Simulation summary

Compound & Symmetry & System & Functional & Remark & Surface energy σ [J/m2] \\
\hline
Sr$_5$Bi$_3$ (0001) & P6$_3$/mcm, #193 & - & r2SCAN+rVV10 & - & 0.6 \\
Sr$_4$SnAs$_4$ (210) & P$\bar{4}$3n, #218 & - & r2SCAN+rVV10 & may be polar & 0.8 \\
K2NiF4-type Ca2GeO4 & I4/mmm & (110) surface & r2SCAN+rVV10 & - & 1.3 \\
CoIr$_4$ (112) & I4/m, #87 & - & r2SCAN & - & 3.0 \\
AgMgInSe$_3$ (112) & Cm, #8 & - & r2SCAN+rVV10 & - & 0.5 \\
Sc$_3$InS (011) & Pnma, #62 & - & r2SCAN+rVV10 & - & 1.5 \\
Fe$_8$Ga (210) & I4/mmm, #139 & - & r2SCAN & - & 2.3 \\
wurtzite-derived Mg$_2$SbN$_3$ (100) & - & - & r2SCAN+rVV10 & - & 1.6 \\
CaZn11 & I41/amd & (411) surface & r2SCAN & - & 1.2 \\
KBaBiWO$_6$ (100) & F$\bar{4}$3m, #216 & - & r2SCAN & - & 0.6 \\
orthorhombic RhSi (010) & - & - & r2SCAN & - & 1.9 \\
Ti$_7$SnO$_{16}$ (011) & P1, #1 & - & r2SCAN & - & 1.2 \\
LiBa16Cu31O32 & C2/m & (310) surface & r2SCAN & - & 0.7 \\
Ti$_3$Ir$_3$Al$_2$ (01$\bar{1}$8) & R3m, #160 & - & PBEsol & - & 2.2 \\
BaAuSn3 & I4mm & (100) surface & LDA & - & 0.7 \\
Tb$_2$Zn$_2$Ga$_3$ (100) & Cmcm, #63 & - & r2SCAN & - & 1.4 \\
ordered Mg$_{0.5}$Hg$_{0.5}$S (001) & P$\bar{4}$m2, #115 & - & r2SCAN+rVV10 & - & 0.4 \\
CuInO3 & R3m & (01-12) surface & r2SCAN & - & 0.6 \\
LaIr3 & R-3m & (01-12) surface & r2SCAN & - & 1.9 \\
Nb$_2$Si (111) & I4/mcm, #140 & - & r2SCAN & - & 2.5 \\
Cd$_2$TiO$_4$ (100) & Fd$\bar{3}$m, #227 & - & r2SCAN & - & 0.9 \\
MnIr$_4$ (121) & I4/m, #87 & - & r2SCAN & - & 2.3 \\
Ni$_2$Si$_3$ (10$\bar{1}$1) & P6$_3$/mmc, #194 & ISPIN = 1 & r2SCAN & - & 1.8 \\
CeMgPd (30$\bar{3}$1) & P$\bar{6}$2m, #189 & - & r2SCAN & - & 1.1 \\
Zr$_4$N$_5$ (31$\bar{2}$) & C2/m, #12 & - & r2SCAN & - & 1.4 \\
LiGaGe & P63mc & (0001) surface & r2SCAN & - & 0.7 \\
CsZnBi (11$\bar{2}$0) & P$\bar{6}$m2, #187 & - & RPBE & - & 0.1 \\
Ca2Cu3Ge5 & Ibam & (001) surface & r2SCAN & - & 0.8 \\
WMo & Cmmm & (112) surface & PBEsol & - & 3.6 \\
ThW$_2$Si$_2$C (103) & P4/mmm, #123 & - & r2SCAN & - & 2.0 \\
LaV47N24 & Cm & (11-1) surface & r2SCAN & - & 2.4 \\
ordered ZnTe$_{0.5}$Se$_{0.5}$ (10$\bar{1}$0) & P3m1, #156 & - & r2SCAN+rVV10 & - & 0.4 \\